First-principles data

| formula | space group | method | result |
|---|---|---|---|
| ordered Sn0.5Ge0.5Se0.25S0.25Te0.5 | Pm | HSE06 hybrid DFT | volume 27.2 Å³/atom |
| CuP2CrSe6 | C2 | B3PW91 | largest spin moment on one atom 3.091 μB |